## addition reaction MoO2Br2 + BH3 → MoH(O)(BH2O)Br2 in the gas phase
CCSD(T)//ωB97X-D3(BJ) results
remark: not checked against measurements
reaction enthalpy at 298 K: -74.0 kJ/mol

## gas-phase reaction VF4 + NH3 → VF3(NH2) + HF
PBE0-D3(BJ) results
remark: not checked against measurements
reaction enthalpy at 298 K: 40.7 kJ/mol
reaction entropy at 298 K and 1 bar: 3 J/(mol K)

## the gas-phase reaction MoO2F → MoOF + O
ωB97M(2)//PBE0-D3(BJ) results
remark: not checked against measurements
reaction enthalpy at 298 K: 623.8 kJ/mol

## the gas-phase reaction Cu(acac)2 + H2 → CuH(acac) + Hacac, acac: acetylacetonato
PBE0-D3(BJ) results
remark: not checked against measurements
reaction enthalpy at 298 K: 129.8 kJ/mol
reaction entropy at 298 K and 1 bar: 85 J/(mol K)

## the gas-phase reaction SiH3(OMe) → SiH2 + MeOH
PBE0-D3(BJ) results
remark: not checked against measurements
reaction enthalpy at 298 K: 316.4 kJ/mol
reaction entropy at 298 K and 1 bar: 149 J/(mol K)

## silyl-transfer reaction SnCl2 + SiH4 → Sn(SiH3)Cl + HCl in the gas phase
PW6B95-D3(BJ)//ωB97X-D3(BJ) results
remark: not checked against measurements
reaction enthalpy at 298 K: 134.8 kJ/mol

## the gas-phase reaction SiH3OH → SiH2OH + H
ωB97M(2)//PBE0-D3(BJ) results
remark: not checked against measurements
reaction enthalpy at 298 K: 389.2 kJ/mol

## gas-phase reaction SiH3N(C(CH3)(NCH(CH3)2))(CH(CH3)2) → CH3CH(CH3)NC(CH3)NC(CH3)CH3 + SiH4
r²SCAN-D4//PBE0-D3(BJ) results
remark: not checked against measurements
reaction enthalpy at 298 K: 127.2 kJ/mol

## gas-phase proton-transfer reaction Al(C2H5)3 + HCOOH → Al(C2H5)2(HCOO) + C2H6
PW6B95-D3(BJ)//ωB97X-D3(BJ) results
reaction enthalpy at 298 K: -227.4 kJ/mol

## gas-phase reaction AlBrCl2 → AlBrCl + Cl
optB88-vdW//PBE0-D3(BJ) results
remark: not checked against measurements
reaction enthalpy at 298 K: 454.2 kJ/mol

## gas-phase reaction AlH2(iPr-amd) → AlH(CH3CH(CH3)NC(CH2)NCH(CH3)CH3) + H2, iPr-amd: N,N'-diisopropylacetamidinate
ωB97M-V//PBE0-D3(BJ) results
remark: not checked against measurements
reaction enthalpy at 298 K: 159.7 kJ/mol

## gas-phase reaction Al(CH3CH(CH2)CH3)2F → AlF + CH3CH(CH3)CH2CH2CH(CH3)CH3
optB88-vdW//PBE0-D3(BJ) results
remark: not checked against measurements
reaction enthalpy at 298 K: 70.0 kJ/mol

## gas-phase reaction WCp2H2 → WCp2 + H2
ωB97M-V//PBE0-D3(BJ) results
remark: not checked against measurements; spin-orbit coupling is treated only roughly
reaction enthalpy at 298 K: 169.8 kJ/mol
Gibbs energy of reaction at 298 K and 1 bar: 129 kJ/mol
Gibbs energy of reaction at 500 K and 1 bar: 102 kJ/mol
Gibbs energy of reaction at 700 K and 1 bar: 75 kJ/mol

## silyl-transfer reaction MoBr4 + SiH4 → Mo(SiH3)Br3 + HBr in the gas phase
r²SCAN-D4//ωB97X-D3(BJ) results
remark: not checked against measurements
reaction enthalpy at 298 K: 99.0 kJ/mol

## gas-phase reaction TiBr3 → TiBr2 + Br
CCSD(T)//PBE0-D3(BJ) results
remark: not checked against measurements
reaction enthalpy at 298 K: 370.9 kJ/mol

## gas-phase reaction Al(CH3CH2CH2CH2)(CH3)2 → Al(CH3)2 + CH3CH2CH2CH2
CCSD(T)//PBE0-D3(BJ) results
remark: not checked against measurements
reaction enthalpy at 298 K: 329.3 kJ/mol

## the gas-phase reaction B(NHtBu)3 → B(NH2)(NHtBu)2 + Me2C=CH2
ωB97M(2)//PBE0-D3(BJ) results
remark: not checked against measurements
reaction enthalpy at 298 K: 59.5 kJ/mol

## gas-phase reaction Al(CH3CH(CH2)CH3)2(MeCp) → Al(CH3CH(CH2)CH3)(MeCp) + CH3CH(CH2)CH3
PBE0-D3(BJ) results
remark: not checked against measurements
reaction enthalpy at 298 K: 293.4 kJ/mol
reaction entropy at 298 K and 1 bar: 206 J/(mol K)

## gas-phase reaction cyclo[CH(CH3)CH2CH2CH2CH2] → cyclo[CH(CH3)CH2CH2CHCH] + H2
PBE0-D3(BJ) results
remark: not checked against measurements
reaction enthalpy at 298 K: 127.5 kJ/mol
reaction entropy at 298 K and 1 bar: 123 J/(mol K)

## gas-phase reaction Si(NMe2)4 → SiH(NMe2)3 + MeN=CH2
PBE0-D3(BJ) results
remark: not checked against measurements
reaction enthalpy at 298 K: 172.3 kJ/mol
reaction entropy at 298 K and 1 bar: 192 J/(mol K)

## the gas-phase reaction NiCl2 + NH3 → NiCl(NH2) + HCl
CCSD(T)//PBE0-D3(BJ) results
remark: not checked against measurements; the program warned about an electronic state; a large T1 diagnostic
reaction enthalpy at 298 K: 62.4 kJ/mol

## gas-phase reaction Si2Cl6 + HF → SiFCl3 + SiHCl3
ωB97M(2)//PBE0-D3(BJ) results
remark: not checked against measurements
reaction enthalpy at 298 K: -143.9 kJ/mol

## Ga(C2H5)3 + SiH2Cl2 → Ga(C2H5)2Cl + SiH2ClCH2CH3 (gas-phase ligand exchange)
r²SCAN-D4//ωB97X-D3(BJ) results
remark: not checked against measurements
reaction enthalpy at 298 K: -73.6 kJ/mol

## formation of PtH(CH3)2(NH2) from Pt(CH3)2 and NH3 by gas-phase oxidative addition
PBE0-D3(BJ)//ωB97X-D3(BJ) results
remark: the same calculation in ωB97M-V missed its lab check on transition metals' reaction enthalpies; a species has a lower, rearranged form
reaction enthalpy at 298 K: 15.1 kJ/mol